Computed values

With WC, we obtain for AlTi (P-6m2, no. 187) a DOS within ~0.4 eV of E$_F$ of 1.089 states/eV per atom.